Formula; Case; Method; Remark; Stiffness matrix element C11 [GPa]; Stiffness matrix element C22 [GPa]; Stiffness matrix element C33 [GPa]; Stiffness matrix element C23 [GPa]; Stiffness matrix element C13 [GPa]; Stiffness matrix element C12 [GPa]
polar o-phase (Pca21) HfO₂ containing uncompensated O vacancies at a site concentration of 4.69%; mechanically free, Hf₃₂O₆₁ cell, monodomain, long axis as 1, polarization as 3, sign of P taken from the fluorite reference; LDA; not checked against measurements; 414; 390; 342; 125; 126; 166
polar orthorhombic (Pca21) ZrO₂ with Sc on 6.25% of the cation sites and compensating vacancies on 1.56% of the O sites; (111) film with εxx = εyy = +2% in the film plane, one quasirandom Zr₃₀Sc₂O₆₃ supercell, monodomain, index 1 for the long axis, index 3 for the polarization direction relative to fluorite; r2SCAN; not checked against measurements; 258; 360; 368; 111; 66; 90